DFT results

PBEsol+DMFT at 600 K with a fixed double counting, paramagnetic run on CoNi3Si2 (P-3m1), double counting: fixed, kelvin: 600 finished: E_g (DMFT, paramagnetic) = 0.0 eV, DMFT mass renormalization = 1.4, γ per formula unit (DMFT) = 9.3 mJ/(mol K²), largest PM-state long-lived site magnetic moment along one axis calculated with DMFT = 0.2 Bohr magnetons, highest DMFT-calculated instantaneous local moment along the quantization axis = 1.40 Bohr magnetons
HSE06 run on Cs2HgNi2S4 (Fmmm) finished: calculated smallest direct band-gap energy E_g,dir = 2.05 eV
r2SCAN+U run on Ba2TaMoO6 (Fm-3m) finished: cell volume per atom = 13.9 Å3/atom
r2SCAN run on CaCoO2 (P2_1/m) finished: net magnetic moment μ = 0.00 μB/atom
PBE run on NbMo4Si3 (C2/m) finished: cell volume per atom = 14.7 Å3/atom
r2SCAN+rVV10 run on CaCl2 (R-3m) finished: calculated electronic band gap = 5.71 eV [experiment: CaCl2 (Pnnm): band gap = 10.5 eV (single crystal, XPS and quantum yield)]
PBEsol+DMFT at 600 K with a fixed double counting run on CoTi3S6 (R-3), double counting: fixed, kelvin: 600 finished: relative DMFT spectral weight of the magnetic ions at the poorer gap edge (taken as 0 for no gap or a gap set by a wide band) = 0.0 %
HSE06 run on cubic perovskite TlMnCl3 (Pm-3m) finished: E_form = -1.41 eV per atom
r2SCAN+U run on Rb2NiFeO4 (C2) finished: cell volume per atom = 16.5 Å3/atom
PBE run on Na4WO5 (C2/c) finished: net magnetic moment μ = 0.00 μB/atom
HSE06 run on TlOCl (Pmmn) finished: calculated smallest direct band-gap energy E_g,dir = 2.22 eV
r2SCAN run on ScNbNi2Sn2 (R3m) finished: net magnetic moment μ = 0.00 μB/atom